Formula & Symmetry & Case & Functional & Wavenumber of the lowest-lying optical phonon at the Brillouin zone centre (negative if imaginary) [cm-1] \\
\hline
Zr-Re-Pd compound ZrRe2Pd9 & #123 & - & PET-OMat-S (machine-learned potential) & 70.19 \\
tantalum tungsten zirconium carbide (TaWZr2C4) & #166 & - & PET-MAD-S 1.6 (machine-learned potential) & 79.08 \\
GaPd6Te & P4/mmm & - & HSE & 43.17 \\
Rb2NaNF6 & Fm-3m & - & SevenNet-0 (machine-learned potential) & 87.33 \\
K2O & R-3m & - & rev-vdW-DF2 & 60.06 \\
rubidium zinc tin telluride (Rb2ZnSnTe4) & #121 & - & GGA-PBEsol & 42.83 \\
thiourea (thiocarbamide) & #62 & 3 GPa & HSE06+D3 & 26.40 \\
niobium vanadium arsenide (NbV2As) & #63 & - & PET-MAD-S 1.6 (machine-learned potential) & 92.63 \\